First-principles data

Q: What does DFT-PBEsol give for tetragonal LiY<sub>2</sub>AuO<sub>2</sub>Te<sub>2</sub> (space group P-4m2)?
A: The calculated electronic band gap is 0.6 eV.

Q: What does PET-OMat-S (machine-learned potential) give for orthorhombic Ti<sub>6</sub>NbMo<sub>2</sub>Ni<sub>3</sub> (space group Cmmm)?
A: The Voigt–Reuss–Hill shear modulus is 40.41 GPa, the Young's modulus E in the Hill approximation is 111.3 GPa, the highest phonon frequency at q = 0 for the cell used in the calculation is 277.4 cm-1, the E<sub>mix</sub> (ref. Ti<sub>2</sub>NbNi and Ti<sub>2</sub>MoNi, both P4/mmm) is 11.00 meV/atom, the Poisson's ratio (Voigt–Reuss–Hill average) is 0.377 and the polycrystalline longitudinal elastic wave velocity v<sub>l</sub> is 5.441 km/s.

Task: estimate the DFT-PBEsol result for HfHgS2 (space group P3m1) (remark: without LO-TO splitting).
Answer: top zone-centre optical mode 327 cm-1

Q: What does PET-OMat-S (machine-learned potential) give for M'-LuTaO4 (space group P2/c) (-1.2% biaxial strain in the (100) plane)?
A: The strain energy is 1.810 meV/atom and the direction-averaged in-plane stress σ<sub>ip</sub> (positive for tension) is -1.920 GPa.

Q: What does DFT (LDA) give for Ga2TeS (space group R3m)?
A: The lowest zone-center optical phonon frequency (negative if imaginary) is 73.58 cm-1.

Q: What does PET-OMat-S (machine-learned potential) give for cubic Ca<sub>3</sub>Al (space group Pm-3m) (remark: without LO-TO splitting)?
A: The top zone-centre optical mode is 218 cm-1.

Q: What does DFT-HSE06 give for GaBP2 (space group P-4m2)?
A: The calculated smallest valence-to-conduction band gap at the same k-point is 1.453 eV and the hole eff. mass (directional harmonic avg.) is 0.258 m0.

Task: estimate the DFT (LDA) result for BaSrIn2O6 (space group Fm-3m) (remark: doubtful: the cell and its end members may not have kept one structure).
Answer: E<sub>mix</sub> (ref. BaInO<sub>3</sub> and SrInO<sub>3</sub>, both Pm-3m) 3.161 meV/atom